CrAl in Imma, (110) surface, 6.1 Å film | GGA-PBEsol (remark: doubtful) | surface energy σ 2.50 J/m2
AlCa4Zn in P4/mmm, Al_Ca[0] center (4-fold site), 24-atom supercell, elemental reference states | mBEEF (remark: doubtful: it includes the strain energy of another functional's geometry) | energy of formation -0.23 eV
MoN8Ta2W5 in P1, Cl_N center (site 8 of 8), 1-in-16 replacement | GGA-PBEsol | ΔE_sub 5.06 eV
AuInMg, (110) film, approx. thickness 9 Å, Hg instead of the outermost Au | PBEsol+D3(BJ) | DOS within ~0.2 eV of E_F 0.471 states/eV per atom
Cs2ReFBr5 in I4mm, (100) surface, 14.9 Å film | r²SCAN (remark: not the ground state) | surface energy σ 0.11 J/m2
Ni6Ge2Si in P-62m, (10-10) surface, 11.1 Å film | optPBE-vdW | DOS within ~0.2 eV of E_F 0.536 states/eV per atom
FeCr2Se4 in C2/m, (110) surface, 10.2 Å film | r²SCAN | net magnetization 1.21 μB/atom
Al2MgSe4 in I-42m, As_Se center, 1-in-20 replacement | r²SCAN | net magnetic moment of the simulation cell (spin only) 1 μB | maximum site-projected spin moment 0.416 μB
C2SV4Zn in P-6m2, Va_Zn[0] center, simulation box of 32 atoms | r²SCAN | DOS within ~0.4 eV of E_F 0.641 states/eV per atom
GaNb6Pt in I4/mmm | r²SCAN | average volume per atom 17.3 Å3/atom
SiSrZn in P-6m2 | r²SCAN | cell parameter a 4.227 angstrom | unit-cell parameter c 4.643 angstrom | ρ 4.185 g cm⁻³ | mean nearest-neighbor separation 2.750 angstrom | average distance d_avg from Si to the 3 nearest atoms 2.441 angstrom [experimental value: SiSrZn (Ni2In type, P63/mmc): density = 4.13 g/cm³ (direct density measurement)]
Ba3In2Pd7 in C2/m, (100)-oriented surface, 9.4 Å thick film | r2SCAN-L (remark: doubtful: it includes the strain energy of another functional's geometry) | surface energy σ 0.77 J/m2